Computed values

rev-vdW-DF2 gives Bi2 Ge1 Sn1 Te5 [R3m, no. 160] (biaxially strained by -1.5% in the (0001) plane, cell otherwise fixed) a computed energy band gap of 0.00 eV.

DFT (r2SCAN) gives a sheet of SnGaSbSe4 (remark: doubtful) an E_vac − E_VBM of 5.04 eV.

DFT (LDA) gives Co4 Pt1 Ru1 Si6 [I4̄2m, no. 121] a crystal density of 7.505 g/cm³, a mean nearest-neighbour (NN) spacing of 2.298 Å, an a-axis lattice constant of 5.279 Å, a c lattice constant of 11.12 Å and a Co-site bond length averaged over the 8 nearest neighbours of 2.328 Å.

MACE-MPA-0 (machine-learned potential) predicts that ordered Sn₀.₅Ge₀.₂₅Si₀.₂₅O₂ [Cmm2, no. 35] (+1.5% biaxial strain parallel to (010)) has a lowest zone-centre optic mode frequency (negative when imaginary) of 140.7 cm⁻¹.

DFT (PBEsol) gives ordered Sn₀.₅Ge₀.₅TiO₄ [P3, no. 143] a computed energy band gap of 3.66 eV.

DFT (PBEsol) gives Ga2 N7 Sc5 [C2/m, no. 12] a ΔEf of -1.51 eV/atom.

DFT (PBEsol) predicts that Ga2AsCl [Pmn21] (+1% biaxial strain in the (001) plane) (remark: doubtful) has an average electron effective mass of 0.24 m₀.

DFT (PBE) gives Al1 Ga2 Lu1 O6 [R3, no. 146] an atomic volume of 10.5 Å3/atom.

SevenNet-0 (machine-learned potential) predicts that CrMnZnAl9 [P-6m2] has a lowest zone-centre optic mode frequency (negative when imaginary) of -44.65 cm⁻¹.

LAK gives Fe1 Mn1 Na1 O4 [Imma, no. 74] (+1.5% [001] uniaxial strain) a net spin moment of 0.29 μ_B/atom.

PBE+D3(BJ) predicts that MoPtS4 [P-3m1] (+1% uniaxial strain along [0001]) has an a-axis lattice constant of 3.236 Å, a c lattice constant of 23.36 Å, a crystal density of 6.574 g/cm³, a mean nearest-neighbour (NN) spacing of 2.419 Å, a shortest Pt nearest-neighbour distance of 2.398 Å and a maximum first-shell bond length around platinum of 2.460 Å.

HSE06@PBE gives I6 Pb1 Sn1 Tl2 [P4/mmm, no. 123] a computed minimum direct band gap of 1.245 eV.

DFT (PBEsol) gives a sheet of In6 S1 Se4 Te1 a computed energy band gap of 1.43 eV.

DFT (PBE) predicts that Ag6 In1 Sn1 [P4/mmm, no. 123] (remark: doubtful: it includes the strain energy of another functional's geometry) has a ΔEf of 0.06 eV/atom.

MACE-MPA-0 (machine-learned potential) predicts that K3 Nb1 Se9 Ta2 [P4/mmm, no. 123] has an atomic volume of 26.9 Å3/atom.

PET-OMat-S (machine-learned potential) predicts that ordered In₀.₂₅Al₀.₇₅N [P6̄m2, no. 187] has an atomic volume of 11.5 Å3/atom.

DFT (PBE) gives 3C-barium ruthenium trioxide (+2% axial strain along [111] at fixed cross-section) (remark: doubtful) a density of electronic states g(E) within roughly 0.2 eV on either side of the Fermi level of 0.492 states/eV per atom and a largest local spin magnetic moment μ_spin of 1.254 μ_B.

optB88-vdW gives Pb1 Te3 Zr1 [R3m, no. 160] a ΔEf of -0.75 eV/atom.

DFT (r2SCAN) predicts that Ge1 Ir2 Si2 [I4/mmm, no. 139] (remark: doubtful: it includes the strain energy of another functional's geometry) has a ΔEf of -0.23 eV/atom.

r2SCANh predicts that Al5 In1 N6 [P3̄m1, no. 164] has a computed energy band gap of 4.63 eV.

DFT (PBE) gives ordered Ga₀.₂₅Al₀.₇₅As₀.₂₅Sb₀.₇₅ [R3m, no. 160] (remark: doubtful: the gap is so narrow that the bands may be crossed or inverted) a computed energy band gap of 0.10 eV.

DFT (r2SCAN) predicts that Co2 O7 Os2 [Fd3̄m, no. 227] has a largest local spin magnetic moment μ_spin of 2.660 μ_B.

DFT (PBEsol) gives Al2TaNbN4O2 [P1] (-2.4% uniaxial strain along [100]) a computed minimum direct band gap of 2.902 eV.

AM05 predicts that VHf2NbO8 [I-4] (on the lattice of AlHf2NbO8) has a net spin moment of 0.17 μ_B/atom.

PET-OMat-S+D3(BJ) (machine-learned potential) gives MgTi2P2O10 [P21/c] (+1.5% shear strain between [010] and [100]) a strain energy of 0.588 meV/atom and a shear stress τ of 1.070 GPa.

DFT (LDA) gives Sb4 Sn3 [P6₃/m, no. 176] an elastic stiffness c11 of 19.63 GPa, an elastic stiffness c12 of 21.46 GPa, an elastic stiffness c13 of 15.28 GPa, an elastic stiffness c33 of 30.73 GPa and an elastic stiffness c44 of 1.07 GPa.

DFT (PBE) predicts that LaNdO3 [P3m1] has an atomic volume of 16.0 Å3/atom.

SCAN gives C3 Ge1 Pb4 [Amm2, no. 38] a ΔEf of 1.30 eV/atom.

DFT (PBEsol) gives Bi2 Fe1 O6 Sc1 [R3, no. 146] (biaxially strained by +2% in the (0001) plane, cell otherwise fixed) (remark: not the ground state) a largest local spin magnetic moment μ_spin of 3.690 μ_B, a strain energy of 10.13 meV/atom and a mean in-plane normal stress in the tension-positive convention of 5.912 GPa.

In the lab, unstrained Ta2O5 (phase not stated) shows a band gap of 4.0 eV (approximate). DFT (r2SCAN) predicts that Ta2O5 [Cmmm] (+2% uniaxial strain along [010]) has a computed energy band gap of 2.66 eV.

PET-OMAD-S (machine-learned potential) predicts that copper aluminum telluride [P3m1, no. 156] (-3% biaxial strain parallel to (0001)) has a strain energy of 17.60 meV/atom and a mean in-plane normal stress in the tension-positive convention of -3.351 GPa.

DFT (PBE) predicts that alpha-BaSnP₂O₈ (+1.6% [001] uniaxial strain) (remark: doubtful) has a reciprocal of the direction-averaged inverse hole effective mass of 2.513 m₀.